Calculated properties

## OH-terminated m-HfO2(-111) (terminal OH: 2.3 nm⁻², bridging OH: 2.3 nm⁻²), surface O atom (bonded to 3 Hf, and to Hf of the adsorbate; 1.2 Å below the adsorbate-free surface's top heavy atom) beside the adsorbed product of the step O-H* + Hf(MeCp)2Me(OMe) → O-Hf(MeCp)Me(OMe)* + MeCpH, at a coverage of 0.76/nm²
r2SCAN+rVV10 results
remark: the product may have lower forms
min. O-Hf bond distance: 2.19 angstrom
O-Hf bond length (max): 2.29 angstrom
O(surface)-Hf(adsorbate) bond distance: 2.16 angstrom